monoclinic AgPt2Se4 (space group P2/m), neutral platinum vacancy (VPt) (site 2 of 3), 28-atom cell, from the pure elements by LAK (remark: doubtful: it includes the strain energy of another functional's geometry) -> formation energy 2.4 eV
monoclinic Zn7S5Te2 (space group Cm), neutral sulfur self-interstitial (S(i)), 28-atom cell, from the pure elements by PET-OMat-S (machine-learned potential) -> formation energy 1.7 eV
orthorhombic ZnIrLa (space group Pnma) by DFT (PBEsol) -> density of states within about 0.4 eV of the Fermi level 0.523 states/eV per atom, shear modulus (Hill average) 32.80 GPa, Young's modulus (Hill average) 89.35 GPa, Poisson's ratio (Hill average) 0.362, longitudinal speed of sound in a polycrystal 3.719 km/s, transverse speed of sound in a polycrystal 1.730 km/s
hexagonal Pd3Ca2Sb (space group P63/mmc), indium incorporated on the antimony sublattice (InSb), 1 in 6 by SOGGA (remark: doubtful: it includes the strain energy of another functional's geometry) -> substitution energy 0.7 eV